DFT-HSE06 predicts that GeTaTe$_{4}$ in Cmc2$_{1}$, No. 36 has a calculated band gap of 0.00 eV.

DFT-HSE06 predicts that PaSnSe$_{3}$ in P2$_{1}$/m, No. 11 has a calculated band gap of 1.50 eV.

DFT-HSE06 predicts that V$_{2}$O$_{3}$ in P1, No. 1 has a calculated band gap of 2.51 eV. In experiments on V2O3 (phase not stated), the band gap is 0.6 eV (approximate, insulating phase below about 150 K).

DFT-HSE06 predicts that SrTe$_{2}$ in I4/mcm, No. 140 has a calculated band gap of 0.89 eV.

DFT-HSE06 predicts that La$_{5}$PTe$_{5}$ in C2/m, No. 12 has a calculated band gap of 0.00 eV.

DFT-HSE06 predicts that KAgPuS$_{3}$ in P2$_{1}$/m, No. 11 has a calculated band gap of 1.05 eV.

r2SCAN+U+rVV10 gives Cs3KCr2Br9 in P-3m1 a calculated band gap of 0.24 eV.

r2SCAN+rVV10 predicts that Cs$_{3}$PmDy$_{2}$Te$_{6}$ in C2/m, No. 12 (remark: 4f levels left out) has a calculated band gap of 1.50 eV.

DFT-HSE06 predicts that RbCoRhS$_{3}$ in P2$_{1}$/m, No. 11 has a calculated band gap of 2.16 eV.

DFT-HSE06 gives C$_{30}$H$_{32}$N$_{6}$O$_{2}$ in P$\bar{1}$, No. 2 a calculated band gap of 3.83 eV.

DFT-r2SCAN predicts that Ca$_{2}$SbO$_{2}$Se$_{2}$ in C2/m, No. 12 has a calculated band gap of 0.00 eV.

DFT-HSE06 gives Fe2VO3(PO4) in Cm a calculated band gap of 1.66 eV.